DFT results

- tetragonal intermetallic Ni12In2AlGa (I4/mmm), -0.8% isotropic strain within the (001) plane: GGA-PBEsol net magnetic moment 0.2 μB/atom